MgZr2O5 (Cmcm) (-1.5% biaxial strain in the (001) plane) was studied in MACE-MPA-0 (machine-learned potential), where its volume equals 13.8 Å^3/atom.
WMoGeSi3 (Amm2) (+1% uniaxial strain along [100]) was studied in PBE, where its volume equals 14.2 Å^3/atom.